First-principles data

DFT-PBE run on Hf1 Se8 Sn2 Zr1 (C2), -3% biaxial strain in the (010) plane finished: calculated min. direct gap = 0.783 eV
DFT-PBEsol run on Si2CO6 (C222), at 2.5 GPa (remark: doubtful) finished: harmonic average of the effective mass of holes over crystal directions = 2.304 mₑ
DFT-PBE run on SnPbGeSi3N8 (Pm), -2% biaxial strain in the (001) plane (remark: doubtful) finished: harmonic average of the effective mass of holes over crystal directions = 1.563 mₑ
DFT-PBEsol run on Ag1 Sb2 (P21/c) finished: calculated min. direct gap = 0.559 eV
DFT-PBEsol run on Ca1 N8 Si6 (Imm2) finished: harmonic average of the effective mass of holes over crystal directions = 1.512 mₑ
DFT (LDA) run on Au1 Li2 Sn1 (F-43m) finished: lowest zone-centre optic mode frequency (negative when imaginary) = 122.2 cm-1
GW (G0W0 from PBE) run on In2GaAlN4 (P3m1) finished: calculated min. direct gap = 1.110 eV
DFT-PBE run on Hf1 N8 Si5 (Pm) finished: ρ = 4.390 g cm⁻³, mean NN distance = 1.761 angstrom, a-axis lattice constant = 7.831 angstrom, b-axis lattice constant = 3.005 angstrom, c-axis length = 7.872 angstrom, lattice parameter β (conventional cell) = 118.4 deg